Computed values

- CO/PtSi(011) (b < a < c setting, Si-terminated) with 15.8 Si/nm² preadsorbed, 1.58 nm² cell: RPBE//rev-vdW-DF2 (remark: the same calculation in rev-vdW-DF2 missed its lab check on clean surfaces; the surface itself rearranges; the search may have missed a lower arrangement of the layer) adsorption energy (negative values indicate binding) -0.28 eV, shift in adsorption energy vs. the clean surface (positive if weaker) 0.06 eV
- Ru(Me-amd)2(CO)2 adsorbed on Ru(0001) precovered with 13.2 Al per nm², 1.59 nm² cell, Me-amd: N,N'-dimethylacetamidinate: optB88-vdW//rev-vdW-DF2 (remark: the same calculation in rev-vdW-DF2 missed its lab check on clean surfaces; the search may have missed a lower arrangement of the layer) adsorption energy (negative values indicate binding) -2.03 eV
- Ti(CH3CH(CH3)O)4 adsorbed on Si-terminated C54-TiSi2(111) precovered with 3.3 N(CH3)2 per nm², 1.82 nm² cell: rev-vdW-DF2 (remark: this method missed its lab check on clean surfaces) adsorption energy (negative values indicate binding) -0.86 eV
- NiCl2 adsorbed on Al/Ni-terminated NiAl(110) precovered with 12.8 H per nm², 0.94 nm² cell: rev-vdW-DF2 (remark: this method missed its lab check on clean surfaces; the layer rearranges into a higher form than its reference, and a lower one may exist) adsorption energy (negative values indicate binding) -3.06 eV, shift in adsorption energy vs. the clean surface (positive if weaker) 0.03 eV